DFT results

Compound  System  Theory  Result
complex of Mg-for-Al and Hf-for-Al substitutions at a (11-20)-plane 180° domain wall in the wurtzite phase of AlN  armchair IDB, q = 0, defect sites (0.333, 0.667, 0) and (-0.333, 0.333, -0.5) in the nonpolar reference cell, 1 complex per 107 Å² of boundary  r2SCAN+rVV10  shortest magnesium bond at the most stable domain-wall position 2.01 Å; net atomic charge of Mg from Bader analysis, most stable site at the DW 1.70 e; shortest hafnium bond at the most stable domain-wall position 2.01 Å; net atomic charge of Hf from Bader analysis, most stable site at the DW 2.34 e; shortest bond length of Mg in the energetically favoured domain 2.01 Å; AIM charge of Mg (Bader partitioning) in the domain of lowest energy 1.69 e
Mg substituting for Ga paired with O substituting for N at the 180° domain wall on (10-10) in wurtzite GaN  m-plane IDB*, defect in the 0 charge state at (0.333, 0.667, 0) + (-0.333, 0.333, 0), nonpolar parent setting, areal density 1/(99 Å²)  r2SCAN+rVV10  shortest magnesium bond at the most stable domain-wall position 1.99 Å; net atomic charge of Mg from Bader analysis, most stable site at the DW 1.70 e; shortest oxygen bond at the most stable domain-wall position 1.94 Å; net atomic charge of O from Bader analysis, most stable site at the DW -1.43 e; shortest bond length of Mg in the energetically favoured domain 2.01 Å; AIM charge of Mg (Bader partitioning) in the domain of lowest energy 1.70 e
substitutional Mg on the Al site at the 180° domain wall lying in the (21-30) plane of wurtzite AlN  IDB*-type domain wall, kink period 2½ cells, stepping by propagation of existing kinks, biaxially strained +2% normal to the polar direction, charge -1, one defect for every 82 Å² of wall  r2SCAN+rVV10  shortest magnesium bond at the most stable domain-wall position 2.03 Å; net atomic charge of Mg from Bader analysis, most stable site at the DW 1.70 e; shortest bond length of Mg in the energetically favoured domain 2.05 Å; AIM charge of Mg (Bader partitioning) in the domain of lowest energy 1.70 e